First-principles data

According to HSE06 on r²SCAN+rVV10 geometries, polar orthorhombic (Pca21) ZrO2 with Ge on 6.25% of the cation sites ((001) film, +1% biaxial strain, Zr30Ge2O64 SQS cell, homogeneous polarization switching via Pbcm with O crossing the cation planes) has a computed band gap Eg (at the transition state) of 4.88 eV.

According to r²SCAN+rVV10//rev-vdW-DF2, the reaction Ir(MeCp)(cod)* + O* → Ir(cyclo[C(CH2)CHCHCHCH])(cod)* + OH* on Ir(111) (cod: 1,5-cyclooctadiene) (remark: the same calculation in rev-vdW-DF2 missed its lab check) has an Ea relative to separately adsorbed reactants of 1.12 eV.

According to LAK on r²SCAN geometries, an O atom (bonded to 1 Ga and 3 Zn; 3.85 Å from the defect) at an O vacancy holding one H (charge -1; as H on metal; the missing O was bonded to 1 Ga and 3 Zn; nearest metals Ga at 1.5 Å, Zn at 1.7 Å, Zn at 1.8 Å, Zn at 2.0 Å and Ga at 3.3 Å) in Ga-Zn-O in the amorphous phase (Ga:Zn at. ratio 1:1) (remark: such values missed their lab check; a learned potential made the glass; metals trap two of the electrons, and in HSE06 such forms are almost never as stable as charge +1) has an electric quadrupole coupling constant C_Q of the O-17 nucleus of -3.05 MHz.

According to rev-vdW-DF2//r²SCAN+rVV10, the reaction H2O(g) → OH* + H* (dissociative adsorption) at the two atoms of one dimer (bare Ge and bare Ge) on otherwise H-covered Si(001)-2×1 (2.36 nm² cell) (remark: not checked against measurements) has an adsorption energy before reaction, E(adsorbed) − E(separated) of -0.51 eV and an energy change on going from the separated reactants to the product of -1.18 eV.

According to PBE0-D3(BJ)//ωB97X-D3(BJ), dissociative electron attachment to gas-phase TaCl2Br yielding TaCl2⁻ + Br (remark: not checked against measurements; a ground state's spin is unsure) has a thermodynamic energy threshold E_thr at 0 K of 2.72 eV.

According to HSE06 hybrid DFT, amorphous gallium zinc oxide (5:1 Ga:Zn) with one O replaced by N (at an O position whose bonds measured 1.80 and 1.83 Å to Ga and 2.03 Å to Zn before the defect was introduced) (remark: a learned potential made the glass; not checked against measurements, and a related check on crystals missed; one site in one model) has an O vacancy filling energy relative to ½N2 (q = 0 empty, q = -1 filled, EF at the CBM, negative if exothermic) of 0.39 eV and an O vacancy filling energy relative to ½N2 (q = +2 empty, q = -1 filled, EF at the CBM, negative if exothermic) of -1.51 eV.

At the PBE0-D4//rev-vdW-DF2 level, solid Cu(thd)2 (crystalline molecular solid, P21/c symmetry, primitive-cell Z = 2) (remark: the same calculation in rev-vdW-DF2 missed its lab check on differences between like compounds; melting and decomposition are ignored; this method overstates metal-organics' vapor pressures, on average over tenfold; a very soft mode may overstate the entropy and pressure) shows a vapour pressure at 25 °C expressed as log₁₀(p/Pa) of -2.4, a vapour pressure at 125 °C expressed as log₁₀(p/Pa) of 3.1, a vapour pressure at 175 °C expressed as log₁₀(p/Pa) of 4.8, a vapour pressure at 225 °C expressed as log₁₀(p/Pa) of 6.3 and a subl. temp. (VP = 1 mmHg) of 376 K.

At the PBEsol on HSE06 geometries level, an aluminum antisite on the nitrogen site (Al_N) in aluminium nitride (charge 0, spin 1, about C3v symmetry, nucleus: Al with 4 Al at 2.29 to 2.33 Å, part of the defect and with the most spin) (remark: the isotropic part lacks core polarization) shows an isotropic ²⁷Al HFCC of 18.0 MHz and a ²⁷Al dipolar hyperfine coupling b (A∥ = a_iso + 2b) of -29.0 MHz.

According to harmonic transition-state theory on RPBE//rev-vdW-DF2, the CH2OH* → HCHO* + H* step on the Al-terminated γ-TiAl(110) slab has a log10 of the forward rate coefficient in s⁻¹ at 200 °C of 6.9, a log10 of the forward rate coefficient in s⁻¹ at 300 °C of 7.9, a log10 of the forward rate coefficient in s⁻¹ at 400 °C of 8.6 and a log10 of the reverse reaction rate per site in s⁻¹ at unit coverages and 300 °C of -0.2.

According to r²SCAN ΔSCF on r²SCAN+rVV10 geometries, a surface O atom (bonded to 3 Hf; 4.7 Å below the adsorbate-free surface's top heavy atom; one of 3 alike) beside intact adsorbed SiMe3Cl on fluorinated monoclinic HfO2(-111) surface (18.3 F/nm²) (adsorption density 0.76 nm⁻²) (remark: its lab check passed, but had no case like this; the surface is metastable, as it has a lower form; a bond of the surface opens) has an O 1s BE (vs. E_vac of the adsorbate-free surface, one-point calibration to experiment) of 537.36 eV, an O 1s binding energy shift relative to the substrate peak of -0.48 eV, an initial-state O 1s chemical shift referenced to the substrate signal of -0.38 eV and a final-state relaxation term in BE(O 1s) − BE(substrate O 1s) of -0.10 eV.

According to B2GP-PLYP-D3(BJ)//ωB97X-D3(BJ), the gas-phase dissociative ionization e⁻ + BH2(OiPr) → BH(OiPr)⁺ + H + 2 e⁻ (remark: not checked against measurements) has a thermodynamic energy threshold E_thr at 0 K of 10.26 eV.

At the ωB97X-D3(BJ) level, the gas-phase protolysis GaF3 + HCOOH → Ga(HCOO)F2 + HF shows a d(Ga-F) for the reacting bond of reactant 1 of 1.73 angstrom, a MBO of the reacting Ga–F bond in reactant 1 of 1.06, a Hirshfeld charge q_Ga in reactant 1 of 0.83 e, a bond distance d(H–O) (reactant 2, reacting bond) of 0.97 angstrom and a H-O Mayer BO (reacting bond, reactant 2) of 0.95.